* hexagonal SnTe (space group P6₃/mmc, #194), (0001) facet: r2SCAN+rVV10 electron work function 3.75 eV [experimental value: SnTe (Fm-3m): work function 5.1 eV (8e+20 carriers per cm³, p-type, from Al-Al2O3-SnTe junction, tunnelling)]
* MnP-type RhSb, (1 0 1) facet: r2SCAN electron work function 4.84 eV